CaAu (I41/amd), (110) surface
functional: DFT (PBE)
surface formation energy: 0.58 J m-2

Ag2 F4 Mg1 (I4/mmm), gap: HSE06, wavelength: 589, thickness: 500
functional: PBE with spin-orbit coupling, by independent particles and with the shift to HSE06's gap, at long wavelengths
long-wavelength refractive index (IPA + SOC): 1.67
static birefringence Δn (IPA, with SOC): 0.025

(111) Ba1 Ga2 Te4 surface (P4/nbm)
functional: r2SCAN+rVV10
surface formation energy: 0.42 J m-2

Cu3 S1 Se2 Ta1 Te1 (Cm)
functional: r2SCAN+rVV10
volume per atom: 22.5 Å³ per atom

silicon containing 10^16.1 boron atoms per cm³ as grown in a 10^0 bar hydrogen ambient at 610 °C
functional: r2SCAN
log₁₀(p/cm⁻³): 16.10
acceptor ionisation energy: 0.0274 eV
dopant chemical potential relative to saturation: -0.524 eV

Ba4 O19 Sr15 (P-1)
functional: DFT (r2SCAN)
density: 5.25 g/cc
signed distance to the hull of all other phases (positive above): 20 meV/atom
cohesion energy: 5.25 eV per atom

P1 Pd1 Zn1 (Pnma)
functional: DFT (r2SCAN)
density: 5.96 g/cc
cohesion energy: 3.21 eV per atom
density of states at the Fermi level: 0.258 per eV per atom

Bi1 O2 (Fm-3m)
functional: DFT (PBE)
ΔEf: -0.84 eV per atom